Calculated properties

Q: What does PBEsol+DMFT give for vanadium substituting for Ag in chalcopyrite AIS (doped with 10% vanadium)?
A: The maximum PM-phase persistent d-shell moment is 3.730 μ_B and the largest instantaneous d-electron local moment is 3.811 μ_B.

Q: What does PBEsol+DMFT give for Pd substituting for Bi (site 2 of 2) in SrBi2O4 (C2/m) (25% Pd)?
A: The maximum PM-phase persistent d-shell moment is 0.393 μ_B and the largest instantaneous d-electron local moment is 1.046 μ_B.

Task: estimate the PBEsol+DMFT result for Ni substituting for Co (NiCo) in monoclinic CoO$_6$Sr$_2$Te (#14) (site fraction 1/4).
Answer: maximum PM-phase persistent d-shell moment 2.833 μ_B and largest instantaneous d-electron local moment 2.863 μ_B

Task: estimate the PBEsol+DMFT result for Mn(Ru) in Ru4PrAs12 (Im-3) (on 1 of 8 sublattice sites).
Answer: maximum PM-phase persistent d-shell moment 2.521 μ_B and largest instantaneous d-electron local moment 2.862 μ_B

Q: What does PBEsol+DMFT give for monoclinic MoS$_2$Se$_6$Ti$_2$Zr (#5)?
A: The maximum PM-phase persistent d-shell moment is 1.180 μ_B and the largest instantaneous d-electron local moment is 2.089 μ_B.

Q: What does PBEsol+DMFT give for Se substituting for S (SeS) (next to 3 Co and 1 S) in rhombohedral Co$_3$CuS$_8$ (#148) (site fraction 1/16)?
A: The maximum PM-phase persistent d-shell moment is 0.589 μ_B and the largest instantaneous d-electron local moment is 1.468 μ_B.

Q: What does PBEsol+DMFT give for the orthorhombic Co$_3$Ge$_3$Ti$_2$W (010) surface (#38) (film 5.2 angstroms in thickness)?
A: The maximum PM-phase persistent d-shell moment is 0.485 μ_B, the largest instantaneous d-electron local moment is 1.634 μ_B and the mass enhancement m*/m is 1.637.

Q: What does PBEsol+DMFT give for hexagonal Co$_4$Rh (#187)?
A: The maximum PM-phase persistent d-shell moment is 0.886 μ_B and the largest instantaneous d-electron local moment is 1.680 μ_B.

Q: What does PBEsol+DMFT give for a neutral Ba self-interstitial (Ba$_\text{i}$) in orthorhombic Ba$_4$NiO$_8$Sb (#65) (supercell of 28 atoms)?
A: The maximum PM-phase persistent d-shell moment is 1.862 μ_B and the largest instantaneous d-electron local moment is 1.902 μ_B.

Task: estimate the PBEsol+DMFT result for tetragonal Ge$_2$Ru$_2$Zr (#139).
Answer: maximum PM-phase persistent d-shell moment 0.047 μ_B, largest instantaneous d-electron local moment 1.448 μ_B and mass enhancement m*/m 1.083

Q: What does PBEsol+DMFT give for cubic CuNiTe (#216)?
A: The maximum PM-phase persistent d-shell moment is 0.063 μ_B and the largest instantaneous d-electron local moment is 0.928 μ_B.

Q: What does PBEsol+DMFT give for Co substituting for Hf (CoHf) (6-fold site) in tetragonal Ge$_2$Hf$_3$ (#127) (doped with 16.7% cobalt)?
A: The maximum PM-phase persistent d-shell moment is 0.297 μ_B and the largest instantaneous d-electron local moment is 1.467 μ_B.

Q: What does PBEsol+DMFT give for Ge substituting for Co (GeCo) in C15 Co$_2$Ti (site fraction 1/16)?
A: The maximum PM-phase persistent d-shell moment is 0.264 μ_B and the largest instantaneous d-electron local moment is 1.636 μ_B.

Q: What does PBEsol+DMFT give for Re substituting for Ni (ReNi) in L10 FeNi (doped with 12.5% rhenium)?
A: The maximum PM-phase persistent d-shell moment is 1.863 μ_B and the largest instantaneous d-electron local moment is 2.397 μ_B.

Task: estimate the PBEsol+DMFT result for the trigonal AgAu$_2$CoIn (11-20) surface (#156) (film 4.3 angstroms in thickness).
Answer: maximum PM-phase persistent d-shell moment 1.847 μ_B, largest instantaneous d-electron local moment 1.943 μ_B and mass enhancement m*/m 2.586

Q: What does PBEsol+DMFT give for cubic Laves phase Cr$_2$Ti?
A: The maximum PM-phase persistent d-shell moment is 0.137 μ_B and the largest instantaneous d-electron local moment is 1.992 μ_B.

Q: What does PBEsol+DMFT give for tetragonal Co$_5$Fe$_4$ (#139)?
A: The maximum PM-phase persistent d-shell moment is 2.231 μ_B and the largest instantaneous d-electron local moment is 2.581 μ_B.

Task: estimate the PBEsol+DMFT result for P substituting for S (PS) (site 3 of 5) in trigonal NbS$_5$Te$_3$W$_3$ (#156) (site fraction 1/15).
Answer: maximum PM-phase persistent d-shell moment 0.302 μ_B and largest instantaneous d-electron local moment 1.728 μ_B

Task: estimate the PBEsol+DMFT result for a neutral H interstitial in Ba3Nb4O12 (Im-3m) (38-atom cell).
Answer: maximum PM-phase persistent d-shell moment 0.170 μ_B and largest instantaneous d-electron local moment 1.456 μ_B

Task: estimate the PBEsol+DMFT result for the (110) surface of Mo3Cr (P4/mmm) (4.3 Å film).
Answer: maximum PM-phase persistent d-shell moment 0.387 μ_B, largest instantaneous d-electron local moment 2.073 μ_B and mass enhancement m*/m 1.222

Task: estimate the PBEsol+DMFT result for Sr substituting for La (SrLa) in orthorhombic lanthanum cuprate (site fraction 1/8).
Answer: maximum PM-phase persistent d-shell moment 0.383 μ_B and largest instantaneous d-electron local moment 0.895 μ_B

Q: What does PBEsol+DMFT give for tetragonal Co$_2$Ga$_2$Sr (#139)?
A: The maximum PM-phase persistent d-shell moment is 0.157 μ_B, the largest instantaneous d-electron local moment is 1.412 μ_B and the mass enhancement m*/m is 1.323.

Task: estimate the PBEsol+DMFT result for Fe2CoGe (F-43m).
Answer: maximum PM-phase persistent d-shell moment 2.491 μ_B and largest instantaneous d-electron local moment 2.707 μ_B

Task: estimate the PBEsol+DMFT result for the trigonal BaNbO$_6$Rh (11-20) surface (#149) (film 5.3 angstroms in thickness).
Answer: maximum PM-phase persistent d-shell moment 0.000 μ_B and largest instantaneous d-electron local moment 1.329 μ_B